Simulation summary

r2SCAN+rVV10 gives C₁₁H₁₁ClN₂O₆S [#2] a mean C Bader volume of 10.2 Å^3, a mean H Bader volume of 5.3 Å^3, a mean O Bader volume of 16.9 Å^3, a mean N Bader volume of 12.5 Å^3, a mean S Bader volume of 5.8 Å^3 and a mean Cl Bader volume of 5.5 Å^3.
r²SCAN gives cesium tin fluoride [#62] a mean Cs Bader volume of 35.8 Å^3, a mean Sn Bader volume of 25.4 Å^3 and a mean F Bader volume of 16.6 Å^3.
r²SCAN predicts that Ba₂OF₂ [#132] has a mean Ba Bader volume of 28.2 Å^3, a mean O Bader volume of 17.3 Å^3 and a mean F Bader volume of 18.4 Å^3.
r²SCAN gives Ti₂MnGa [#123] a mean Ti Bader volume of 10.6 Å^3, a mean Mn Bader volume of 16.7 Å^3 and a mean Ga Bader volume of 19.1 Å^3.
r²SCAN predicts that Tl₂CaSnO₆ [#146] has a mean Tl Bader volume of 16.8 Å^3, a mean Ca Bader volume of 11.5 Å^3, a mean Sn Bader volume of 10.2 Å^3 and a mean O Bader volume of 13.8 Å^3.
r²SCAN predicts that Re₃As₇ [#229] has a mean Re Bader volume of 15.5 Å^3 and a mean As Bader volume of 17.6 Å^3.
r²SCAN gives V2Pt9Ga [P4/mmm] a mean V Bader volume of 9.1 Å^3, a mean Pt Bader volume of 16.6 Å^3 and a mean Ga Bader volume of 10.6 Å^3.
r2SCAN+U+rVV10 gives VCl₂F₂ [#13] a mean V Bader volume of 7.5 Å^3, a mean Cl Bader volume of 29.6 Å^3 and a mean F Bader volume of 13.8 Å^3.
r²SCAN gives K₂BaBe₂H₈ [#166] a mean K Bader volume of 20.0 Å^3, a mean Ba Bader volume of 26.7 Å^3, a mean Be Bader volume of 2.2 Å^3 and a mean H Bader volume of 12.8 Å^3.
r2SCAN+rVV10 predicts that tin ditelluride [#164] has a mean Sn Bader volume of 20.9 Å^3 and a mean Te Bader volume of 37.9 Å^3.
r²SCAN predicts that SrZn7Al5 [Imm2] has a mean Sr Bader volume of 18.0 Å^3, a mean Zn Bader volume of 18.4 Å^3 and a mean Al Bader volume of 14.8 Å^3.
r²SCAN gives Ni₇Ge₄ [#187] a mean Ni Bader volume of 11.1 Å^3 and a mean Ge Bader volume of 13.9 Å^3.
r²SCAN predicts that KVO₂(SeO₄)·3H₂O [#4] has a mean K Bader volume of 20.2 Å^3, a mean V Bader volume of 6.7 Å^3, a mean H Bader volume of 1.9 Å^3, a mean Se Bader volume of 8.2 Å^3 and a mean O Bader volume of 16.6 Å^3.
r2SCAN+U gives NaFe2Mo2O8(OH)·H2O [Cm] a mean Na Bader volume of 8.9 Å^3, a mean Fe Bader volume of 9.6 Å^3, a mean Mo Bader volume of 10.7 Å^3, a mean O Bader volume of 15.4 Å^3 and a mean H Bader volume of 1.4 Å^3.
r2SCAN+rVV10 predicts that C22H18Cl2N2Pd [P-1] has a mean N Bader volume of 11.2 Å^3, a mean H Bader volume of 6.6 Å^3, a mean Pd Bader volume of 17.0 Å^3, a mean C Bader volume of 10.9 Å^3 and a mean Cl Bader volume of 30.6 Å^3.
r²SCAN gives Sc₃FeAl₃Sn₂ [#189] a mean Sc Bader volume of 12.2 Å^3, a mean Fe Bader volume of 26.7 Å^3, a mean Al Bader volume of 13.1 Å^3 and a mean Sn Bader volume of 35.3 Å^3.